Calculated properties

Q: What does DFT-PBEsol give for RbInI4O12 (C2)?
A: The electron effective mass m* is 1.73 m₀.

Q: What does DFT-PBEsol give for 2H-SeZn?
A: The electron effective mass m* is 0.10 m₀.
In the lab, SeZn (phase not stated) shows an electron mass of 0.17 m_e (300 K, zincblende and wurtzite not distinguished).

Task: estimate the DFT-HSE06 result for AlB2InN4 (I-42m).
Answer: electron effective mass m* 0.37 m₀

Task: estimate the TASK result for HfLa2O6Pb (R3).
Answer: electron effective mass m* 2.81 m₀

Q: What does DFT-PBEsol give for Ba3O6W (Fm-3m)?
A: The electron effective mass m* is 0.65 m₀.

Q: What does GFN1-xTB (tight binding) give for B4N3P (Amm2)?
A: The electron effective mass m* is 1.46 m₀.

Task: estimate the DFT-r2SCAN result for SrYAgSe3 (Cmcm) (+1.5% biaxial strain in the (100) plane, other dimensions held).
Answer: electron effective mass m* 0.69 m₀

Q: What does DFT-PBEsol give for La2Bi4O9 (C2)?
A: The electron effective mass m* is 1.53 m₀.

Q: What does GAM give for wolframite-type O4WZn (under biaxial strain of -2% in the (010) plane)?
A: The electron effective mass m* is 1.24 m₀.

Task: estimate the WC result for Ca2GeSiSr2 (Imma) (+3% (001) biaxial strain, out-of-plane dimension fixed).
Answer: electron effective mass m* 0.27 m₀

Task: estimate the MN12-L result for Ga2S3 (Cm).
Answer: electron effective mass m* 0.33 m₀

Q: What does optB88-vdW give for C8H6N2S6 (P21/c) (at 1.5 GPa)?
A: The electron effective mass m* is 0.51 m₀.

Q: What does DFT-PBEsol give for LuSe4Ta (P2/c) (shear strain of +3.6% between the [001] and [010] directions)?
A: The electron effective mass m* is 1.30 m₀.

Task: estimate the mBJ result for Mg2O3Zn (I4/mmm) (under biaxial strain of +0.5% in the (100) plane).
Answer: electron effective mass m* 0.39 m₀

Q: What does MS-PBEl give for Hf2S10Sn3 (C2/m)?
A: The electron effective mass m* is 0.60 m₀.

Task: estimate the rVV10 result for C6H8In2O4 (P-1).
Answer: electron effective mass m* 0.69 m₀

Q: What does HSE06+D3(BJ) give for C3H6N8 (P-1) (under biaxial strain of +2% in the (001) plane) (remark: doubtful)?
A: The electron effective mass m* is 4.17 m₀.

Task: estimate the DFT-r2SCAN result for 21R-SiC (R3m) (+4.5% shear strain between [1-100] and [11-20]).
Answer: electron effective mass m* 0.43 m₀
Experiment gives unstrained SiC (α, wurtzite, P63mc) an electron mass of 0.6 m_e.

Task: estimate the r²SCAN+D3(BJ) result for MgO4Sn3 (I4mm) (shear strain of +1.2% between the [110] and [001] directions).
Answer: electron effective mass m* 0.46 m₀

Task: estimate the rev-vdW-DF2 result for Br6Li2Zr (P-31m) (remark: doubtful).
Answer: electron effective mass m* 3.03 m₀

Q: What does HISS give for BaPbO2 (P4/mmm)?
A: The electron effective mass m* is 0.23 m₀.

Q: What does DFT-r2SCAN give for AlGaN3Y (Imm2) (lattice parameters set to YScGaN3 values)?
A: The electron effective mass m* is 0.16 m₀.

Task: estimate the rev-vdW-DF2 result for LiLuNiPb (F-43m) (remark: doubtful: the gap is so narrow that the bands may be inverted).
Answer: electron effective mass m* 0.64 m₀

Task: estimate the PBEsol+D3 result for C6H8N2Se2 (P21/c).
Answer: electron effective mass m* 0.91 m₀

Q: What does DFT-r2SCAN give for AlKSeTe (P222_1)?
A: The electron effective mass m* is 0.28 m₀.

Q: What does HSE06+D3(BJ) give for C6H2B2Cl2Se4 (P-1)?
A: The electron effective mass m* is 1.26 m₀.

Q: What does GAM give for Ga2GeIn2MgO8 (Cm)?
A: The electron effective mass m* is 1.11 m₀.

Q: What does DFT-PBEsol give for In2N3Sc (P3m1)?
A: The electron effective mass m* is 0.14 m₀.

Task: estimate the mBJ result for AuBi3O6 (P2/m).
Answer: electron effective mass m* 1.04 m₀

Q: What does DFT-PBEsol give for Cd3HgS4 (R3m)?
A: The electron effective mass m* is 0.06 m₀.

Q: What does WC give for AlHgInS2Te2 (C2) (remark: doubtful)?
A: The electron effective mass m* is 0.14 m₀.

Q: What does DFT-HSE06 give for Se4SnTl2Zn (I-42m)?
A: The electron effective mass m* is 0.36 m₀.